formula	symmetry	case	theory	remark	result
polar orthorhombic hafnium oxide	#29	Sr_Hf–Sr_Hf, lowest-energy structure taken separately for each charge	HSE06	not checked against measurements	charge-state transition level (0/-) referenced to the VBM 0.93 eV; shift per unit pressure of the (0/-1) defect level measured from the valence band edge, E_T − E_V 3 meV/GPa; pressure coefficient of E_C − ε(0/-1) 6 meV/GPa
bixbyite indium oxide	-	N_O defect, spin magnetic moments of 0 and 1 μB in charge states +5 and +4, respectively	HSE06	it has rearranged away from the named sites; an unsure charge correction; the same atoms are lower as another defect; the host itself traps this carrier about as well	charge-state transition level (5+/4+) referenced to the VBM 0.18 eV; charge-state transition level (5+/4+) under the CBM 2.42 eV
hexagonal gallium nitride	-	V_N–In_Ga, lowest-energy structure taken separately for each charge	r2SCAN	one charge would lose its carrier to a band; not checked against measurements	charge-state transition level (2+/+) referenced to the VBM -0.53 eV; shift per unit pressure of the (+2/+1) defect level measured from the valence band edge, E_T − E_V -37 meV/GPa; pressure coefficient of E_C − ε(+2/+1) 72 meV/GPa
excess Cr atom in non-crystalline InGaZnO₄	-	mean of per-cell minimum-energy sites	r2SCAN	not checked against measurements; a learned potential made the glass	charge-state transition level (4+/3+) referenced to the VBM 0.27 eV
β-gallium oxide	-	Au_Ga defect, Ga site in a shell of 6 O, mean radius 2.00 Å, charge states +2 and +1 with net moments of 0 μB and 1 μB respectively	HSE06	-	charge-state transition level (2+/+) referenced to the VBM 1.39 eV; charge-state transition level (2+/+) under the CBM 2.82 eV
rhombohedral LaAlO3	R-3c	Rh on Al's site	DD-RSH-CAM	less sure for a partly filled d or f shell; r2SCAN misplaces the host's 4f levels; the host's gap may be too wide	charge-state transition level (2+/+) referenced to the VBM 1.14 eV; charge-state transition level (2+/+) under the CBM 5.28 eV; charge-state transition level (+/0) referenced to the VBM 1.93 eV; charge-state transition level (+/0) under the CBM 4.49 eV; charge-state transition level (0/-) referenced to the VBM 5.03 eV; charge-state transition level (0/-) under the CBM 1.39 eV
ordered Mg₀.₂₅Zn₀.₇₅Se	#215	Sn_Se defect, alloy with an ordered atomic arrangement	r2SCAN with HSE06 band edges	a charge may not be stable; the host's gap may be too narrow	charge-state transition level (3+/2+) referenced to the VBM 0.69 eV; charge-state transition level (3+/2+) under the CBM 1.95 eV; charge-state transition level (2+/+) referenced to the VBM 0.80 eV; charge-state transition level (2+/+) under the CBM 1.84 eV
BN	F-43m	K on B's site	HSE06	not converged with the cell's size; the host's gap may be too narrow	charge-state transition level (-/2-) referenced to the VBM 3.14 eV; charge-state transition level (-/2-) under the CBM 2.65 eV
ordered inverse spinel zinc orthostannate	#91	Sc_Sn defect	r2SCAN with HSE06 band edges + a polaron self-interaction correction	less sure for a partly filled d or f shell; may be too deep; a charge may not be stable; the host's gap may be too narrow; this method missed its lab check	charge-state transition level (0/-) referenced to the VBM 0.94 eV; charge-state transition level (0/-) under the CBM 2.33 eV
ZrSiO₄ (zirconium silicate)	#141	V_O defect, spin magnetic moments of 0 and 1 μB in charge states +2 and +1, respectively	HSE06	one charge is never the lowest (negative U)	charge-state transition level (2+/+) referenced to the VBM 3.73 eV; charge-state transition level (2+/+) under the CBM 2.73 eV
excess Mo atom in non-crystalline GeSe	-	mean of per-cell minimum-energy sites	DD-PBE0 on r2SCAN geometries	not checked against measurements; a learned potential made the glass; an electronic state is unsure; inside a band	charge-state transition level (6+/5+) referenced to the VBM -0.35 eV
Au adatom defect in free-standing monolayer BiOCl	-	-	rev-vdW-DF2	a shallow level, mostly set by the cell's size; depends on the cell's size; the same atoms are lower as another defect; one charge is never the lowest in HSE06 (negative U); such values missed their lab check	charge-state transition level (+/0) referenced to the VBM 2.62 eV; charge-state transition level (+/0) under the CBM 0.13 eV; CTL (+1/0) w.r.t. vacuum -5.04 eV
S on Se's site beside a vacancy of Se across the layer in free-standing monolayer 2H-WSe2	-	-	r2SCAN+rVV10 with spin–orbit coupling	such values missed their lab check	charge-state transition level (0/-) referenced to the VBM 1.29 eV; charge-state transition level (0/-) under the CBM 0.12 eV; CTL (0/-1) w.r.t. vacuum -3.80 eV
Ga7AlAs8	F-43m	Mg on Al's site, an ordered alloy	DD-RSH-CAM + a hydrogenic model with r2SCAN's band mass	spin-orbit coupling matters here, and is left out; this method missed its lab check	charge-state transition level (0/-) referenced to the VBM 0.04 eV; charge-state transition level (0/-) under the CBM 1.67 eV
Mg on Mo's site in free-standing monolayer 2H-MoSe2	-	-	rev-vdW-DF2	such values missed their lab check	charge-state transition level (-/2-) referenced to the VBM 1.67 eV; charge-state transition level (-/2-) under the CBM -0.18 eV; CTL (-1/-2) w.r.t. vacuum -3.86 eV
monoclinic zirconia	-	Sc_Zr–Nb_Zr, lowest-energy structure taken separately for each charge	DD-r2SCAN	the pair may not be bound; its two charges lie on unlike sites or axes; not checked against measurements	charge-state transition level (-/2-) referenced to the VBM 5.02 eV; shift per unit pressure of the (-1/-2) defect level measured from the valence band edge, E_T − E_V 29 meV/GPa; pressure coefficient of E_C − ε(-1/-2) -27 meV/GPa
zinc-blende ZnS	F-43m	interstitial C	G₀W₀@r2SCAN + r2SCAN relaxation energies	a lower state may be missing; the host's gap may be too narrow; not converged with the cell's size; not checked against measurements	charge-state transition level (-/2-) referenced to the VBM 3.35 eV
InGaZnO₄ (IGZO)	#10	N_O–Mg_Zn, cation-ordered structure, O site coordinated by 2 Ga + 2 Zn, average distance 1.99 Å, total magnetic moment 1 μB for q = +2 and 0 μB for q = +1, metastable configuration for q = +1	DD-r2SCAN	one charge is never the lowest (negative U); the pair isn't bound at some charges	charge-state transition level (2+/+) referenced to the VBM 2.07 eV; charge-state transition level (2+/+) under the CBM 2.01 eV
4H-SiC	P63mc	Mg on Si's site next to Si on C's site, in its lowest form at each charge	HSE06	not checked against measurements	charge-state transition level (0/-) referenced to the VBM 1.49 eV; shift per unit pressure of the (0/-1) defect level measured from the valence band edge, E_T − E_V 14 meV/GPa; pressure coefficient of E_C − ε(0/-1) -12 meV/GPa
1T-HfS2	P-3m1	interstitial Pt	DD-RSH-CAM	a lower state may be missing; spin-orbit coupling matters here, and is left out; less sure for a partly filled d or f shell; this method missed its lab check	charge-state transition level (2+/0) referenced to the VBM 0.84 eV; charge-state transition level (2+/0) under the CBM 1.22 eV
GaAlSb2	P-4m2	Ir on Ga's site, an ordered alloy	r2SCAN+rVV10 with HSE06 band edges	spin-orbit coupling matters here, and is left out; less sure for a partly filled d or f shell; a lower state may be missing	charge-state transition level (+/0) referenced to the VBM 0.45 eV; charge-state transition level (+/0) under the CBM 0.65 eV; charge-state transition level (0/-) referenced to the VBM 0.79 eV; charge-state transition level (0/-) under the CBM 0.31 eV
HfZrO4	P-1	interstitial Au, an ordered alloy	G₀W₀@r2SCAN + r2SCAN relaxation energies	a lower state may be missing; spin-orbit coupling matters here, and is left out; less sure for a partly filled d or f shell; the carriers may be the host's own; the host's gap may be too narrow; not converged with the cell's size; not checked against measurements	charge-state transition level (+/-) referenced to the VBM 3.79 eV
c-silicon	-	Fᵢ–Bi_Si, spin magnetic moments of 0 and 1 μB in charge states +2 and +1, respectively	HISS	one charge is never the lowest (negative U); the pair isn't bound at some charges; this method missed its lab check	charge-state transition level (2+/+) referenced to the VBM 1.04 eV; charge-state transition level (2+/+) under the CBM 0.38 eV
cristobalite-like germanium diselenide	#122	Ni_Ge defect	DD-RSH-CAM	less sure for a partly filled d or f shell; this method missed its lab check	charge-state transition level (+/-) referenced to the VBM 0.52 eV; charge-state transition level (+/-) under the CBM 2.33 eV; charge-state transition level (-/2-) referenced to the VBM 1.15 eV; charge-state transition level (-/2-) under the CBM 1.70 eV
CH on Se's site in free-standing monolayer PdSe2 (pentagonal)	-	-	r2SCAN+rVV10 with spin–orbit coupling	such values missed their lab check	charge-state transition level (+/0) referenced to the VBM -0.21 eV; charge-state transition level (+/0) under the CBM 1.82 eV; CTL (+1/0) w.r.t. vacuum -5.82 eV; charge-state transition level (0/-) referenced to the VBM 0.64 eV; charge-state transition level (0/-) under the CBM 0.97 eV; CTL (0/-1) w.r.t. vacuum -4.97 eV
rutile germanium dioxide	-	Tc_Ge defect, lowest-energy structure taken separately for each charge	DD-r2SCAN	not checked against measurements	charge-state transition level (+/0) referenced to the VBM 1.66 eV; shift per unit pressure of the (+1/0) defect level measured from the valence band edge, E_T − E_V 8 meV/GPa; pressure coefficient of E_C − ε(+1/0) 44 meV/GPa
MgZn7Se8	F-43m	F on Se's site, an ordered alloy, on the 16e site with 3 Zn + 1 Mg neighbours at a mean 2.47 Å	DD-RSH-CAM	this method missed its lab check	charge-state transition level (+/-) referenced to the VBM 2.52 eV; charge-state transition level (+/-) under the CBM 0.68 eV
cubic gallium phosphide	-	Pᵢ defect, M_tot = 0 μ_B at q = +1, M_tot = 1 μ_B at q = 0, metastable state at q = +1	DD-r2SCAN	-	charge-state transition level (+/0) referenced to the VBM 0.41 eV; charge-state transition level (+/0) under the CBM 1.94 eV
2H-aluminum nitride	-	Si_Al–Li_Al, lowest-energy structure taken separately for each charge	HSE06	the spin is unsure; not checked against measurements	charge-state transition level (+/0) referenced to the VBM 0.65 eV; shift per unit pressure of the (+1/0) defect level measured from the valence band edge, E_T − E_V -9 meV/GPa; pressure coefficient of E_C − ε(+1/0) 52 meV/GPa
ordered In₀.₂₅Al₀.₇₅As	#215	Feᵢ defect, alloy with an ordered atomic arrangement	HSE06	a lower state may be missing; less sure for a partly filled d or f shell; this method missed its lab check	charge-state transition level (2+/+) referenced to the VBM 0.68 eV; charge-state transition level (2+/+) under the CBM 1.47 eV; charge-state transition level (+/0) referenced to the VBM 1.80 eV; charge-state transition level (+/0) under the CBM 0.35 eV
rhombohedral yttrium oxyfluoride	#166	As_O defect	DD-RSH-CAM	an unsure finite-size correction; the carriers may be the host's own; a charge may not be stable; the host's gap may be too wide; this method missed its lab check	charge-state transition level (7+/5+) referenced to the VBM 2.60 eV; charge-state transition level (7+/5+) under the CBM 5.93 eV
ordered Sc₀.₁₂₅Al₀.₈₇₅N	#8	Gd_Al defect, atomically ordered alloy, substitution at the 2a Wyckoff site, 4 neighbouring N atoms, average site–N distance 1.91 Å	DD-RSH-CAM	a charge may not be stable; 4f levels left out	charge-state transition level (0/-) referenced to the VBM 5.91 eV; charge-state transition level (0/-) under the CBM 0.09 eV